{"compound": "aqueous cleavage of the Ge-Ge bond of GeH3-GeH3 (a cluster model of germanium) by water (helped by H3PO4)", "system": "extra explicit H2O: 3, etchant: 1 mol/L, pathway: direct, no adduct", "method": "LC-ωPBE-D3(BJ)/SMD//B3LYP-D4", "remark": "this method missed its lab check; ωB97M-V's barriers for Ge and SiGe are far above those from measured etch rates", "Gibbs energy barrier at 25 °C (largest rise from the reactants or any minimum reached first) [kJ/mol]": 187.6, "log10 of the Eyring rate per bond in s⁻¹ (25 °C, 1 mol/L of etchant)": -20.1}
{"compound": "HF2⁻ attack on the Si-Si bond of Si(OH)3-SiH2BH3⁻ in water (cluster model of B-doped silicon)", "system": "3 extra explicit H2O, [etchant] = 1 M, associative alternative to the lowest pathway found", "method": "LC-ωPBE-D3(BJ)/SMD//B3LYP-D4", "remark": "this method missed its lab check; continuum solvation is poor at so high a charge", "Gibbs energy barrier at 25 °C (largest rise from the reactants or any minimum reached first) [kJ/mol]": 144.4}
{"compound": "Ge(OH)3-SiH3 + NH4⁺/F⁻ (aqueous Ge–Si cleavage, SiGe cluster model)", "system": "reactants plus 3 explicit H2O, preformed etchant complex conc. 1 M, associative mechanism, alt. to lowest path found", "method": "ωB97M-V/C-PCM//B3LYP-D4", "remark": "this method missed its lab check; ωB97M-V's barriers for Ge and SiGe are far above those from measured etch rates", "Gibbs energy barrier at 25 °C (largest rise from the reactants or any minimum reached first) [kJ/mol]": 141.6}
{"compound": "HF2⁻-induced rupture of the Si–Si bond in the model silicon cluster SiH3-SiH3 in water", "system": "6 extra explicit H2O, [etchant] = 1 M, associative alternative to the lowest pathway found", "method": "PBE0-D3(BJ)/SMD//B3LYP-D4", "remark": "this method missed its lab check", "Gibbs energy barrier at 25 °C (largest rise from the reactants or any minimum reached first) [kJ/mol]": 106.1}
{"compound": "HCl attack on an InCl2(H2O)-OIn(OH)2(H2O) cluster representing In2O3 with In–O bond rupture in aqueous medium", "system": "route starting with metal binding of the new group, in 1 M pre-associated etchant with 3 extra explicit solvent waters", "method": "PBE0-D3(BJ)/SMD//B3LYP-D4", "remark": "this method missed its lab check; the metal has fewer neighbors than in many solids, so may react far more easily than its film; the metal may hold too few waters; ωB97M-V's barriers on metals are below measured ones; forms with a further bridge, which can be much lower, were left out", "Gibbs energy barrier at 25 °C (largest rise from the reactants or any minimum reached first) [kJ/mol]": 33.1, "log10 of the Eyring rate per bond in s⁻¹ (25 °C, 1 mol/L of preassociated etchant)": 7.0}
{"compound": "aqueous cleavage of the Sn-O bond of Sn(OH)3-OZn(OH)(H2O)2 (a cluster model of an oxide of In, Ga, Zn or Sn, such as IGZO or ITO) by acid hydrolysis with H3O⁺", "system": "1 M etchant, +3 explicit H2O, hydrolytic cleavage", "method": "PBE0-D3(BJ)/SMD//B3LYP-D4", "remark": "this method missed its lab check; the metal has fewer neighbors than in many solids, so may react far more easily than its film; the metal may hold too few waters; ωB97M-V's barriers on metals are below measured ones; forms with a further bridge, which can be much lower, were left out", "Gibbs energy barrier at 25 °C (largest rise from the reactants or any minimum reached first) [kJ/mol]": 44.1, "log10 of the Eyring rate per bond in s⁻¹ (25 °C, 1 mol/L of etchant)": 5.1}
{"compound": "HF/H3PO4 cleavage of the Si-O bond in Si(OH)F2-OH in water", "system": "3 extra explicit H2O, [preassociated etchant] = 1 M, associative mechanism", "method": "r2SCAN-D4/SMD//B3LYP-D4", "remark": "this method missed its lab check", "Gibbs energy barrier at 25 °C (largest rise from the reactants or any minimum reached first) [kJ/mol]": 25.4, "log10 of the Eyring rate per bond in s⁻¹ (25 °C, 1 mol/L of preassociated etchant)": 8.3}
{"compound": "the aqueous cleavage of the Si-O bond of Si(OH)2F-OSiH3 (a cluster model of SiO2) by HF", "system": "1 further explicit water, etchant at 1 mol/L, an alternative to the lowest path found, associative path", "method": "DLPNO-CCSD(T)/CBS//B3LYP-D4 plus ωB97M-V/SMD solvation", "remark": "this method missed its lab check; a structure keeps a stray imaginary mode", "Gibbs energy barrier at 25 °C (largest rise from the reactants or any minimum reached first) [kJ/mol]": 67.3}
{"compound": "H3PO4-mediated aqueous-phase cleavage of the Si-O bond at SiF2-O in the ring SiF2O(SiH2O)3, standing for SiO2", "system": "3 extra explicit H2O, [etchant] = 1 M, associative alternative to the lowest pathway found", "method": "LC-ωPBE-D3(BJ)/SMD//B3LYP-D4", "remark": "this method missed its lab check", "Gibbs energy barrier at 25 °C (largest rise from the reactants or any minimum reached first) [kJ/mol]": 53.3}
{"compound": "cleavage of the Si–O bond by aqueous F⁻ in the SiF3-OSi(OH)3 cluster model of SiO2", "system": "no additional explicit waters, 1 M etchant, associative pathway", "method": "LC-ωPBE-D3(BJ)/SMD//B3LYP-D4", "remark": "this method missed its lab check; rough, as its top isn't a saddle; with so few waters the barrier may be far off", "Gibbs energy barrier at 25 °C (largest rise from the reactants or any minimum reached first) [kJ/mol]": 148.6, "log10 of the Eyring rate per bond in s⁻¹ (25 °C, 1 mol/L of etchant)": -13.2}
{"compound": "Nb–N bond cleavage in NbO(OH)2-NHNbO(OH)2 (a cluster model of an oxidized niobium nitride surface) by HCl in aqueous solution", "system": "route starting with metal binding of the new group, in 1 M pre-associated etchant with 3 extra explicit solvent waters", "method": "ωB97M-V/C-PCM//B3LYP-D4", "remark": "this method missed its lab check; the metal has fewer neighbors than in many solids, so may react far more easily than its film; the metal may hold too few waters; ωB97M-V's barriers on metals are below measured ones; forms with a further bridge, which can be much lower, were left out", "Gibbs energy barrier at 25 °C (largest rise from the reactants or any minimum reached first) [kJ/mol]": 31.5, "log10 of the Eyring rate per bond in s⁻¹ (25 °C, 1 mol/L of preassociated etchant)": 7.3}
{"compound": "Ge–N bond cleavage in GeF3-NHGe(OH)3 (a cluster model of an oxidized germanium nitride surface) by H3PO4 in aqueous solution", "system": "3 extra explicit H2O, [etchant] = 1 M, associative pathway", "method": "ωB97M-V/SMD//B3LYP-D4", "remark": "this method missed its lab check", "Gibbs energy barrier at 25 °C (largest rise from the reactants or any minimum reached first) [kJ/mol]": 61.2, "log10 of the Eyring rate per bond in s⁻¹ (25 °C, 1 mol/L of etchant)": 2.1}
{"compound": "the aqueous oxidation of the Si-Ge bond of Si(GeH3)(OH)2-GeH3 (a cluster model of SiGe) by HO2⁻", "system": "1 further explicit water, etchant at 1 mol/L, multistep oxidation", "method": "r2SCAN-D4/SMD//B3LYP-D4", "remark": "this method missed its lab check; with so few waters the barrier may be far off; ωB97M-V's barriers for Ge and SiGe are far above those from measured etch rates", "Gibbs energy barrier at 25 °C (largest rise from the reactants or any minimum reached first) [kJ/mol]": 30.8, "log10 of the Eyring rate per bond in s⁻¹ (25 °C, 1 mol/L of etchant)": 7.4}
{"compound": "Si–Si oxidation by ClO⁻(aq) in silicon modeled as the SiH(OH)2-SiH3 cluster", "system": "3 additional explicit water molecules, 1 M etchant, single-step oxidation, alternative to the lowest pathway found", "method": "DLPNO-CCSD(T)/CBS//B3LYP-D4 plus ωB97M-V/SMD solvation", "remark": "this method missed its lab check; rough, as a constrained structure stands in for a saddle; only the oxidant's O transfer was searched, and its Cl transfer may be much faster", "Gibbs energy barrier at 25 °C (largest rise from the reactants or any minimum reached first) [kJ/mol]": 49.1}
{"compound": "the aqueous oxidation of the Si-Si bond of SiF3-SiH3 (a cluster model of silicon) by ClO⁻", "system": "3 further explicit waters, etchant at 1 mol/L, multistep oxidation", "method": "DLPNO-CCSD(T)/CBS//B3LYP-D4 plus ωB97M-V/SMD solvation", "remark": "this method missed its lab check; only the oxidant's O transfer was searched, and its Cl transfer may be much faster", "Gibbs energy barrier at 25 °C (largest rise from the reactants or any minimum reached first) [kJ/mol]": 68.7, "log10 of the Eyring rate per bond in s⁻¹ (25 °C, 1 mol/L of etchant)": 0.8}
{"compound": "H3O⁺ attack on SiH2(OH)-SiH3 (a molecular model of silicon) in water with hydrolysis of the Si–Si bond", "system": "3 extra explicit H2O, [etchant] = 1 M, associative alternative to the lowest pathway found", "method": "r2SCAN-D4/SMD//B3LYP-D4", "remark": "this method missed its lab check; probably too high, as the hydronium must stay beside the bond", "Gibbs energy barrier at 25 °C (largest rise from the reactants or any minimum reached first) [kJ/mol]": 151.6}